interstitial Cl atom in the subsurface layers of the Si/Ti-terminated Ti₅Si₃(0001) slab, 2.1 chlorine atoms per nm², in the most stable of the sites lying 2.15 to 4.3 Å under the surface
functional: rev-vdW-DF2
lowest of the three Cl normal-mode frequencies in a rigid host: 303 cm-1
intermediate frequency among the three frozen-host vibrational modes of the chlorine atom: 311 cm-1
frozen-host frequency of the hardest of the three vibrational modes of the chlorine atom: 312 cm-1

surface-bound Cl atom on the Si-terminated TaSi₂(101̄2) slab, 1.0 Cl/nm², most stable site
functional: rev-vdW-DF2
remark: a host atom moved far off its site
lowest of the three Cl normal-mode frequencies in a rigid host: 125 cm-1
intermediate frequency among the three frozen-host vibrational modes of the chlorine atom: 189 cm-1
frozen-host frequency of the hardest of the three vibrational modes of the chlorine atom: 242 cm-1